Calculated properties

When Li$_2$MgGeSe$_4$ [P2$_1$] is calculated with the study of doping limits (r²SCAN+rVV10, against HSE06's band edges), the p-type doping limit above the valence-band top is 0.92 eV, the n-type doping limit below the conduction-band bottom is 1.41 eV and the lower doping limit is 0.92 eV.